At the r2SCAN+U level, AgTiO2 [C2/m] shows an average volume per atom of 12.4 Å^3/atom.
According to r²SCAN, CoSc₂S₄ [Fd-3m, #227] has an average volume per atom of 20.4 Å^3/atom.